According to PBE+D3(BJ), NbMoS4 [#12] has a volume of 17.9 Å³/atom.